Calculated properties

According to WC, KC2N2Br [C2/m] has an enthalpy of formation of 0.1 eV atom⁻¹.
At the HSE03 level, Nb2Ru3Co [R-3m] (fixed Nb2Fe3Co cell) shows a computed band gap of 0.0 eV.
At the PBEsol level, Hf5CN4 [I4/m] (under 6 GPa pressure) shows a minimum optical phonon frequency ω_min at the Γ point (imaginary modes negative) of 129.8 cm-1.
At the r²SCAN level, Cu9Sn2Rh [Immm] shows a crystallographic density Dx of 9.429 g cm⁻³, an avg. NN distance rNN of 2.580 angstrom, a unit cell dimension a of 3.816 angstrom, a cell length b of 7.533 angstrom, a cell length c of 11.18 angstrom and a Sn–neighbour distance averaged over the 12 closest atoms of 2.697 angstrom.
According to PET-OMat-S (machine-learned potential), Y2RhNi [P4/mmm] has a bulk modulus B of 92 GPa.
According to PET-OMat-S (machine-learned potential), Sc2InAl2N5 [C2/m] (+1% biaxial strain in the (001) plane) has a V/N of 11 A^3/atom.
According to r²SCAN+rVV10, LaScIn2O6 [R-3] has a computed band gap of 3.4 eV.
At the HSE06 level, AuPd2In [I4/mmm] (remark: doubtful) shows a Fermi velocity averaged over the Fermi surface of 12.07 10⁵ m/s.
According to WC, MgHg2O3 [P-3m1] has a DOS within ~0.2 eV of EF of 0.230 states/eV per atom.
According to r²SCAN, CaLaRhPd [C2] has a crystallographic density Dx of 6.880 g cm⁻³, an avg. NN distance rNN of 2.874 angstrom and a Pd–neighbour distance averaged over the 9 closest atoms of 2.994 angstrom.
According to PBEsol, PbZn3S2Se2 [Pm] has an orientationally averaged effective hole mass (harmonic average) of 0.687 m_e.
According to r²SCAN, SrCaO2 [P4/mmm] (at 6 GPa) has a relative change in volume ΔV/V0 of -5.034 %.
At the PBEsol level, Ca3N2 (calcium nitride) [R-3c] (remark: without LO-TO splitting) shows a highest phonon wavenumber at q = 0 (without LO–TO splitting) of 433 cm-1.
According to PBEsol, YScCu2O4 [P-3m1] has a computed band gap of 2.5 eV.
At the PBEsol level, In4SiGe3P4 [Cm] shows a Voigt–Reuss–Hill shear modulus of 37.00 GPa, a VRH Young's modulus of 93.64 GPa, a Hill-averaged Poisson ratio of 0.265, a Vickers hardness predicted by an empirical model of 5.587 GPa and an aggregate compressional wave velocity VP of 4.954 km/s.
According to HSE06, HgMg3S3Se [R3m] has a computed band gap of 2.1 eV.